## TaNbVRh (space group P4mm)
DFT-r2SCAN results
quadrupole coupling size (Nb): 1.69 MHz
highest NQR line (Nb): 0.281 MHz
field gradient Vzz (V): 3.94 ×10²¹ V/m²
field gradient's asymmetry (V): 0.00
quadrupole coupling size (V): 4.96 MHz
highest NQR line (V): 1.06 MHz

## nickeline (NiAs)
DFT-r2SCAN results
mean Bader charge (Ni): 0.14 e
mean Bader charge (As): -0.14 e

## orthorhombic Y4Mg3Ag10 (space group Cmce, no. 64)
DFT-r2SCAN results
remark: metallic, and in good metals electrons carry most of the heat
bulk over shear modulus: 2.73
longitudinal sound speed: 4.03 km/s
transverse sound speed: 2.00 km/s
mean sound speed: 2.25 km/s
Debye temperature: 244 K
minimum lattice thermal conductivity: 0.59 W/(m K)

## orthorhombic Ba5Mn5O14 (space group Ama2, no. 40)
r2SCAN+U shifted to the HSE06 gap results
refractive index at long wavelengths: 2.25
electronic permittivity: 5.04
refractive index at 589 nm: 2.38
birefringence at long wavelengths: 0.123
birefringence at 589 nm: 0.159
Abbe number: 10

## monoclinic Ti2VSe4 (space group C2/m, no. 12)
DFT-r2SCAN results
electrons per atom (filled shells, Ti 3d): 2.8
band centre from the valence band top (filled shells, Ti 3d): -2.50 eV
electrons per atom (filled shells, V 3d): 3.8
band centre from the valence band top (filled shells, V 3d): -1.65 eV
electrons per atom (filled shells, Se 4p): 4.6
band centre from the valence band top (filled shells, Se 4p): -3.79 eV

## Na2LiGaAs2 (space group Cmce)
DFT-r2SCAN results
electron density of states mass: 0.17 m_e
effective density of conduction states at 300 K: 1.7e+18 per cm³
distance to the next conduction band: 0.28 eV
hole mass: 0.59 m_e
hole density of states mass: 1.0 m_e
effective density of valence states at 300 K: 2.6e+19 per cm³

## Sr3Ni4Cu4 (space group I-43m)
DFT-r2SCAN results
field gradient Vzz (Sr): -8.04 ×10²¹ V/m²
field gradient's asymmetry (Sr): 0.00
quadrupole coupling size (Sr): 59.3 MHz
highest NQR line (Sr): 9.88 MHz
field gradient Vzz (Ni): -1.54 ×10²¹ V/m²
field gradient's asymmetry (Ni): 0.00

## cubic Fr2AgAmI6 (space group Fm-3m, no. 225)
r2SCAN+rVV10 results
mean Bader basin volume (Fr): 47.7 Å³
mean Bader basin volume (Ag): 19.7 Å³
mean Bader basin volume (Am): 22.2 Å³
mean Bader basin volume (I): 50.3 Å³